First-principles data

We ran r2SCAN+rVV10 with HSE06 band edges on Pb on Ge's site in Ge4Se3S (P-1) (an ordered alloy, on the 2i site with 1 S + 2 Se neighbours at a mean 2.53 Å) and found that its only thermodynamically stable charge state is 0.00 e.

When an yttrium atom occupying a gallium lattice site in luzonite Ga3AlAs4 (P-43m) (ordered alloy) is calculated with HSE06, the only thermodynamically stable charge state is 0.00 e.

When a germanium atom occupying a lead lattice site in rock-salt lead selenide (Fm-3m) is calculated with HSE06 (remark: this method missed its lab check), the only thermodynamically stable charge state is 0.00 e.